DFT results

With TASK, we obtain for LiBaYICl5 (#1) (remark: doubtful) a hole effective mass (harmonic mean over directions) of 4.764 m₀. With PET-MAD-S 1.6 (machine-learned potential), we obtain for MgCdSe2 (I-42d) a Hill shear modulus of 16.89 GPa, a polycrystalline Young's modulus (Hill) of 45.32 GPa, an elastic stiffness c11 of 60.55 GPa, an elastic stiffness c12 of 41.28 GPa, an elastic stiffness c13 of 41.22 GPa and an elastic stiffness c33 of 61.22 GPa.